[r2SCAN+rVV10] film of Cu(100) (Fm-3m) on Pt(100) (Fm-3m): interfacial work of separation = 4.16 J m-2, shortest interatomic distance across the interface = 2.44 Å, work function difference (Cu minus Pt) = -1.26 eV
[r2SCAN+rVV10] film of LiF(100) (Fm-3m) on LaCuOS(102) (P4/nmm), lattice match 2: interfacial work of separation = 0.534 J m-2, shortest interatomic distance across the interface = 1.95 Å, interface dipole potential step ΔV = -0.323 eV